Computed values

crystal, space group, functional, net magnetization [μB per atom]
orthorhombic zinc monoarsenide, -, r2SCAN+rVV10, 0.00
Ba2Lu(BO3)2Cl, P21/m, r2SCAN+rVV10, 0.00